DFT-PBEsol predicts that zb-ZnO with 4.17% Se on the anion sublattice (stress-free, Zn48O46Se2 cell) (remark: not checked against measurements) has a lattice parameter a of 4.589 angstrom.
DFT-PBEsol predicts that rutile TiO2 with 2 La_Ti and 1 V_O per 8-f.u. cell (lowest arrangement found, (101) film clamped to the lattice of MoO2, space group P1, the ideal rutile cell's axes) (remark: not checked against measurements; the rutile cell is probably only metastable; the rutile cell is partly reconstructed; for one orientation of the dopants; the film keeps a shear from its dopants' order) has a lattice parameter a of 4.963 angstrom, a unit cell parameter b of 4.888 angstrom and a lattice parameter c of 3.150 angstrom.
DFT (LDA) gives layered hexagonal (held flat) GaN with Zn on 16.7% of the cation sites and Zr on 16.7% of the cation sites (clamped to the wurtzite phase's (0001) plane at 0% biaxial strain, one quasi-random Ga32Zn8Zr8N48 cell) (remark: not checked against measurements) a lattice parameter a of 3.238 angstrom and a lattice constant c of 4.959 angstrom.
DFT-PBEsol gives Al0.67Sc0.33N with dual cation substitution by Zn (8.33%) and Ti (8.33%) in the layered-hexagonal (h-BN-type) phase, layers held planar (stress-free, one quasi-random Al24Sc16Ti4Zn4N48 cell) (remark: not checked against measurements) a lattice parameter a of 3.456 angstrom and a lattice constant c of 4.315 angstrom.
r2SCAN+rVV10 predicts that a periodically repeated stack of (001)-oriented TiO2 and GeO2 layers on a common anatase lattice (2 and 1 cation planes in turn, stress-free, space group C2/c, the ideal anatase cell's axes a ≤ b) (remark: not checked against measurements) has a lattice parameter a of 3.719 angstrom, a unit cell parameter b of 3.719 angstrom, a lattice parameter c of 9.609 angstrom, a cell volume divided by the number of formula units of 33.22 Å3 and a greatest deviation of any interaxial angle from 90° of 0.4 deg.
DFT-PBEsol gives perovskite CaTiO3 with 1 Ca replaced by Nd and 1 Ti by Al in a supercell of 8 formula units (one quasi-random cell, stress-free, space group P1, pseudocubic axes a ≤ b ≤ c) (remark: not checked against measurements) a lattice parameter a of 3.794 angstrom, a unit cell parameter b of 3.799 angstrom, a lattice parameter c of 3.809 angstrom and a cell volume divided by the number of formula units of 54.90 Å3.
r2SCAN+rVV10 gives a BaTiO3/BaZrO3 superlattice (perovskite structure, (111) orientation) (1 and 1 cation planes in turn, stress-free, space group Fm-3m, pseudocubic axes a ≤ b ≤ c) (remark: not checked against measurements) a lattice parameter a of 4.085 angstrom, a unit cell parameter b of 4.085 angstrom, a lattice parameter c of 4.085 angstrom, a cell volume divided by the number of formula units of 68.15 Å3 and a mean octahedron–anion–octahedron bond angle of 180.0 deg.
r2SCAN+rVV10 predicts that AlN with dual cation substitution by Zn (12.5%) and Sn (12.5%) in the layered-hexagonal (h-BN-type) phase, layers held planar (stress-free, one quasi-random Al36Zn6Sn6N48 cell) (remark: not checked against measurements) has a lattice parameter a of 3.346 angstrom and a lattice constant c of 4.350 angstrom.
DFT (LDA) predicts that zinc blende GaN with Li on 4.17% of the cation sites and Hf on 8.33% of the cation sites (stress-free, one quasi-random Ga42Hf4Li2N48 cell) (remark: not checked against measurements) has a lattice parameter a of 4.496 angstrom.
DFT-PBEsol gives rock salt Zn0.67Mg0.33O with uncompensated vacancies on 4.17% of the O sites (stress-free, one quasi-random Zn32Mg16O46 cell) (remark: not checked against measurements) a lattice parameter a of 4.242 angstrom.
DFT (LDA) predicts that Y-doped wurtzite ZnO with Y on 4.17% of cation sites and charge-compensating vacancies on 2.08% of cation sites (stress-free, one quasi-random Zn45Y2O48 cell) (remark: not checked against measurements) has a lattice parameter a of 3.204 angstrom and a lattice constant c of 5.137 angstrom.
DFT (LDA) gives cubic zinc-blende GaN with 25% of the cations substituted by Ca and 25% by Ge (stress-free, one quasi-random Ga24Ca12Ge12N48 cell) (remark: not checked against measurements) a lattice parameter a of 4.618 angstrom.
DFT-PBEsol gives AlN with dual cation substitution by Mg (16.7%) and Zr (16.7%) in the layered-hexagonal (h-BN-type) phase, layers held planar (clamped to the wurtzite phase's (0001) plane at -2% biaxial strain, one quasi-random Al32Mg8Zr8N48 cell) (remark: not checked against measurements) a lattice parameter a of 3.186 angstrom and a lattice constant c of 4.634 angstrom.
DFT (LDA) predicts that B1-phase AlN with B occupying 8.33% and Y occupying 8.33% of cation sites (stress-free, one quasi-random Al40B4Y4N48 cell) (remark: not checked against measurements) has a lattice parameter a of 4.120 angstrom.
DFT-r2SCAN gives rock salt ZnO with Li on 25% of the cation sites and Ga on 25% of the cation sites (stress-free, one quasi-random Zn24Li12Ga12O48 cell) (remark: not checked against measurements) a lattice parameter a of 4.207 angstrom.
DFT (LDA) predicts that layered hexagonal (held flat) AlN with Ca on 2.08% of the cation sites and O on 2.08% of the anion sites (stress-free, one quasi-random Al47CaN47O cell) (remark: not checked against measurements) has a lattice parameter a of 3.286 angstrom and a lattice constant c of 4.127 angstrom.